Eu<sub>2</sub>Pd<sub>3</sub>Si (space group R-3m, No. 166) by r²SCAN -> magnetic moment 2.38 μB per atom
Ho<sub>6</sub>MnBi<sub>2</sub> (space group P-62m, No. 189) by r2SCAN+rVV10 -> elastic constant (C11) 110 GPa, elastic constant (C12) 42.0 GPa, elastic constant (C13) 40.6 GPa, elastic constant (C33) 79.6 GPa, elastic constant (C44) 46.5 GPa
ZnFeSiO<sub>4</sub> (space group Cmcm, No. 63) by r2SCAN+U -> electron mass (along c) 0.32 m_e, electron mass (along b) 0.41 m_e, electron mass (along a) 0.44 m_e
Ni<sub>2</sub>CoSbO<sub>6</sub> (space group P1, No. 1) by r2SCAN+U -> mean Bader basin volume (Ni) 8.8 Å³, mean Bader basin volume (Co) 7.9 Å³, mean Bader basin volume (Sb) 9.1 Å³, mean Bader basin volume (O) 11.5 Å³
La4PN2Te2 (space group C2/m) by r2SCAN+rVV10 -> electron effective mass 5.90 electron masses
CoRh<sub>3</sub> (space group Imm2, No. 44) by r²SCAN -> interband ε2 (3 eV) 18, interband ε2 (5 eV) 5.9
Ba<sub>2</sub>PtZn (space group Amm2, No. 38) by r²SCAN -> nearest neighbours (Pt–Zn) 2.59 Å, nearest neighbours (Ba–Pt) 3.27 Å, nearest neighbours (Ba–Zn) 3.31 Å
Ca<sub>2</sub>MnRhO<sub>6</sub> (space group P2<sub>1</sub>/m, No. 11) by r2SCAN+U -> states at the Fermi level per eV per atom of its element (Ca 3d) 0.026, states at the Fermi level per eV per atom of its element (Mn 3d) 0.092, states at the Fermi level per eV per atom of its element (Rh 4d) 1.68, states at the Fermi level per eV per atom of its element (O 2p) 0.26
Pd<sub>9</sub>Al<sub>2</sub>Te (space group P4/mmm, No. 123) by r²SCAN -> interband ε2 (0.5 eV) 64, interband ε2 (0.75 eV) 50, interband ε2 (1 eV) 46, interband ε2 (1.25 eV) 37, interband ε2 (1.5 eV) 37, interband ε2 (2 eV) 29
Rh4SiP (space group R-3m) by r²SCAN -> volume 14.2 Å³ per atom
TaV2WMo5 (space group Cmc21) by r²SCAN -> states at the Fermi level per eV per atom of its element (Ta 5d) 0.36, states at the Fermi level per eV per atom of its element (V 3d) 0.60, states at the Fermi level per eV per atom of its element (W 5d) 0.29, states at the Fermi level per eV per atom of its element (Mo 4d) 0.35
HfSnBr6 (space group P-31c) by r2SCAN+rVV10 shifted to the HSE06 gap -> refractive index at 589 nm (across c) 2.34, refractive index at 589 nm (along c) 2.14
Cs<sub>3</sub>Ge<sub>2</sub>Cl<sub>7</sub> (space group I4/mmm, No. 139) by r2SCAN+rVV10 -> nearest neighbours (Ge–Cl) 2.61 Å, nearest neighbours (Cs–Cl) 3.44 Å
Cs<sub>2</sub>LiRhCl<sub>6</sub> (space group P-3m1, No. 164) by r2SCAN+rVV10 -> electron mass (in the ab plane) 1.7 m_e, electron mass (along c) 39 m_e
KTl<sub>2</sub>ZnF<sub>5</sub> (space group Immm, No. 71) by r²SCAN -> volume 17.6 Å³ per atom
Hf<sub>3</sub>Cu<sub>2</sub>Ga<sub>4</sub> (space group Cm, No. 8) by r²SCAN -> resistivity times mean free path along worst axis 24.7 ×10⁻¹⁶ Ω m²